First-principles data

Q: What does r²SCAN molecular dynamics give for the recoil ejection of SiCl from the surface of Si(111) with one chemisorbed chlorine atom on every atop site (T = 0 K, supercell area 1.15 nm², one trajectory following a 8.435 eV outward normal recoil of the whole SiCl species, with its Si atom 2.06 Å deeper than the topmost atom and 3 Si–Si bonds to the surface)?
A: The normal component of the SiCl kinetic energy after 10.17 fs is 7.57 eV, the normal component of the SiCl kinetic energy after 21.46 fs is 5.55 eV, the normal component of the SiCl kinetic energy after 36.68 fs is 3.15 eV, the normal component of the SiCl kinetic energy after 53.64 fs is 1.92 eV, the normal component of the SiCl kinetic energy after 78.43 fs is 1.18 eV and the normal component of the SiCl kinetic energy after 106.38 fs is 0.82 eV.